Calculated properties

HfW3O8 in P3m1 / HSE06 / calculated Eg 1.9 eV